First-principles data

According to r²SCAN+rVV10 on rev-vdW-DF2 geometries, an ordered monolayer of the alkyne C12H5F17 (Si-H* + R-C≡CH → Si-CH=CHR*, R = 1H,1H,2H,2H-perfluorodecyl) on (111)-oriented silicon passivated with one hydrogen atom on each topmost atom (2.61 molecules/nm², 1 per cell) (remark: not checked against measurements) has a reaction energy per molecule (from the uncoated surface and the gas, negative if favourable) of -2.76 eV.
At the optB88-vdW on rev-vdW-DF2 geometries level, an ordered monolayer of the carboxylic acid C13H26O2 (R-COOH → RCOO* + H*, R = dodecyl, H* on a surface anion) on unmodified WO3(001) in the monoclinic phase (1.84 molecules/nm², 1 per cell) (remark: not checked against measurements; protons moved, so the layer isn't quite the equation's product) shows a reaction energy per molecule (from the uncoated surface and the gas, negative if favourable) of -2.59 eV.